Calculated properties

Nb2CN in Pmm2, neutral missing niobium atom (next to 4 C and 2 N), 32-atom cell | PBEsol | average DOS within approximately ±0.4 eV of the Fermi level 0.456 states/eV per atom
TiHfCN in I-4m2, molybdenum substituting for titanium, 1 in 8 | r²SCAN | average DOS within approximately ±0.4 eV of the Fermi level 0.264 states/eV per atom
TiN in P63/mmc, neutral missing titanium atom, 48-atom cell | LDA | average DOS within approximately ±0.4 eV of the Fermi level 0.358 states/eV per atom
LaYAl6 in P-6m2, neutral aluminum self-interstitial, 48-atom cell | PBE | average DOS within approximately ±0.4 eV of the Fermi level 0.297 states/eV per atom
PdCuSn2 in R3 | r²SCAN | average DOS within approximately ±0.4 eV of the Fermi level 0.370 states/eV per atom
L12 LaSn3 | PBE+D3(BJ) | average DOS within approximately ±0.4 eV of the Fermi level 0.583 states/eV per atom
δ-WN in P-6m2 | PBE | average DOS within approximately ±0.4 eV of the Fermi level 0.521 states/eV per atom
ordered Zr0.25Ti0.75Si2 in Cm, neutral missing silicon atom (site 1 of 6), 24-atom cell | WC | average DOS within approximately ±0.4 eV of the Fermi level 0.337 states/eV per atom